Simulation summary

Q: What does r2SCAN meta-GGA give for Zn₄Si₃GeN₈ (P1) (at p = 6 GPa)?
A: The lattice parameter along the a axis is 5.018 angstrom, the unit-cell edge length b is 5.237 angstrom, the c-axis length is 6.239 angstrom, the D_calc is 5.372 g/cm^3, the mean nearest-neighbor separation is 1.806 angstrom and the shortest bond length from Si to its first coordination sphere is 1.727 angstrom.

Task: estimate the DFT (PBEsol) result for MnFe₂Al₃ (P4/mmm).
Answer: volume 12 Å3/atom

Task: estimate the DFT-LDA result for Y₂Cu₂Zn (Immm).
Answer: density of states N(E) averaged over approximately E_F ± 0.2 eV 0.852 states/eV per atom

Q: What does DFT (PBEsol) give for SrPtO₃ (Cmcm)?
A: The volume is 12 Å3/atom.